We ran r2SCAN meta-GGA on VO2 (space group P42nm) (no spin) and found that its crystallographic density D_x is 4.76 g/cm³, its atomization energy per atom is 6.01 eV/atom and its DOS(E_F) is 0.943 per eV per atom. In the lab, VO2 (monoclinic, P21/c) shows a cohesive energy of 5.9241 eV per atom (0 K). In the lab, VO2 (P21/c) shows a density of 4.68 g/cm³.
We ran r2SCAN+rVV10 on La₃YSb₄Te₄ (space group Pm) and found that its crystallographic density D_x is 6.83 g/cm³, its energy above the convex hull of competing phases is 11 meV per atom, its atomization energy per atom is 4.63 eV/atom and its DOS(E_F) is 0.06 per eV per atom.
When InTe (space group Pm-3m) is calculated with r2SCAN+rVV10, the crystallographic density D_x is 7.17 g/cm³, the energy above the convex hull of competing phases is 322 meV per atom, the atomization energy per atom is 2.69 eV/atom and the DOS(E_F) is 0.58 per eV per atom. Experiment gives InTe (tetragonal, I4/mcm) a density of 6.29 g/cm³.
When Mg4HgCd2ZnSb16 (space group P1) is calculated with r2SCAN+rVV10, the crystallographic density D_x is 5.08 g/cm³, the energy above the convex hull of competing phases is 62 meV per atom and the atomization energy per atom is 2.47 eV/atom.
We ran r2SCAN meta-GGA on Tm₂NiGe₆ (space group Cmce) and found that its crystallographic density D_x is 8.37 g/cm³, its energy above the convex hull of competing phases is -27 meV per atom and its DOS(E_F) is 0.20 per eV per atom.
When K₃MoO₄ (space group P2₁/m) is calculated with r2SCAN+U, the crystallographic density D_x is 2.89 g/cm³ and the energy above the convex hull of competing phases is 34 meV per atom.
We ran r2SCAN+rVV10 on Li₂SnS₃ (space group C2/m) and found that its crystallographic density D_x is 3.52 g/cm³, its energy above the convex hull of competing phases is -23 meV per atom and its atomization energy per atom is 3.72 eV/atom. In experiments on Li2SnS3 (monoclinic, C2/c), the density is 3.507 g/cm³ (X-ray density).
When Zr₂Al₅Si (space group P4/mmm) is calculated with r2SCAN meta-GGA, the crystallographic density D_x is 4.21 g/cm³, the atomization energy per atom is 4.74 eV/atom and the DOS(E_F) is 0.218 per eV per atom.